DFT results

1. amorphous InGaZnO4 quenched at 270 K/ps, O atom (bonded to 1 In, 1 Ga and 2 Zn; 3.72 Å from the defect) at interstitial H (charge -1; as a hydroxyl; nearest metals Ga at 2.5 Å, Ga at 2.6 Å, Zn at 2.6 Å, In at 2.7 Å and Ga at 2.8 Å): DFT (r2SCAN) (remark: not checked against measurements; a learned potential made the glass; it may ionize in a larger cell; metals trap two of the electrons, and in HSE06 such forms are almost never as stable as charge +1; includes a lasting rearrangement of the glass; without the cell's charged background, about 0.2 eV higher per unit of positive charge; with the core hole its sign may differ) initial-state O 1s binding-energy shift (relative to its element's mean in the defect-free film) 0.36 eV, initial-state O 1s binding-energy shift (relative to the same atom without the defect) -0.20 eV